Calculated properties

## S3 Te5 (space group Pm-3m, no. 221)
PBE results
DOS within ~0.4 eV of E$_{F}$: 0.595 states/eV per atom
maximum zone-centre vibrational frequency of the computational cell: 200.5 cm^-1

## C15 ZrFe$_{2}$ (space group Fd-3m, no. 227), Co atom occupying a Fe lattice site (Co$_{Fe}$), 1 in 16
PBEsol results
DOS within ~0.4 eV of E$_{F}$: 0.944 states/eV per atom
degree of spin polarisation around E$_{F}$: -18.75 %
net spin magnetization integrated over the cell: 23.81 μB
maximum spin magnetic moment on a single atom: 1.827 μB

## Co2 Fe1 Ni4 Pt1 (space group P-4m2, no. 115), neutral Pt-on-Fe antisite (Pt$_{Fe}$), 32-atom cell
PBEsol results
DOS within ~0.4 eV of E$_{F}$: 1.170 states/eV per atom
degree of spin polarisation around E$_{F}$: -52.32 %
net spin magnetization integrated over the cell: 33.5 μB
maximum spin magnetic moment on a single atom: 2.704 μB

## C1 Ge2 Si5 (space group R3m, no. 160), As atom occupying a Ge lattice site (As$_{Ge}$) (site 2 of 2), 1 in 8
PBEsol results
DOS within ~0.4 eV of E$_{F}$: 0.123 states/eV per atom

## Mo1 S4 Zr1 (space group Pmma, no. 51), neutral Zr vacancy (V$_{Zr}$), 24-atom cell
PBE+D3(BJ) results
DOS within ~0.4 eV of E$_{F}$: 0.582 states/eV per atom

## ordered Sn$_{0.25}$Ge$_{0.75}$ (space group P6$_{3}$mc, no. 186), neutral Ge vacancy (V$_{Ge}$) (next to 3 Ge and 1 Sn), 32-atom cell
rSCAN results
DOS within ~0.4 eV of E$_{F}$: 0.218 states/eV per atom

## Ni1 O1 (space group Fm-3m, no. 225), Al atom occupying a Ni lattice site (Al$_{Ni}$), 1 in 16
PBE results
remark: not the ground state
DOS within ~0.4 eV of E$_{F}$: 0.492 states/eV per atom
degree of spin polarisation around E$_{F}$: -27.39 %
net spin magnetization integrated over the cell: 27.48 μB
maximum spin magnetic moment on a single atom: 1.506 μB

## Bi2MnFeO6 (space group R3)
r²SCAN results
remark: doubtful
DOS within ~0.4 eV of E$_{F}$: 0.382 states/eV per atom
degree of spin polarisation around E$_{F}$: -50.70 %

## Al5 Cu1 W2 (space group Cmmm, no. 65), under +1.6% of biaxial strain in the (110) plane
PW91 results
DOS within ~0.4 eV of E$_{F}$: 0.181 states/eV per atom

## TaS2, P substituting for S in a sheet, 1 in 24
PBE results
DOS within ~0.4 eV of E$_{F}$: 0.427 states/eV per atom

## HfTi3C2N2 (space group Pmm2)
PBEsol results
DOS within ~0.4 eV of E$_{F}$: 0.267 states/eV per atom

## Li7 Mg1 (space group P-6m2, no. 187)
PBE+D4 results
DOS within ~0.4 eV of E$_{F}$: 0.432 states/eV per atom